{"compound": "monoclinic ordered GeS0.25Se0.5Te0.25", "space_group": "No. 6", "system": "-2.25% uniaxial strain along [010], other dimensions held", "method": "B3PW91", "calculated band gap [eV]": 1.25}